LDA predicts that half-Heusler MgAuSn (F-43m) has a frequency of the lowest Γ-point optical mode (negative values denote imaginary frequencies) of 137.1 cm^-1.